Calculated properties

| Compound | Space group | Case | Method | Remark | Result |
|---|---|---|---|---|---|
| IrRh2Pt | P4/mmm | Mn substituting for Rh, 1 in 16 | r2SCAN | doubtful | net spin magnetisation per cell 1.831 Bohr magnetons |
| As1 Ga2 In5 P6 | R3m | neutral v_In defect (site 1 of 5), cell size N_atoms = 42 | PBEsol | doubtful: the moment doesn't fit the electron count, so bands are partly filled on this k-mesh | net spin magnetisation per cell 0.556 Bohr magnetons; largest local spin magnetic moment μ_spin 0.114 Bohr magnetons |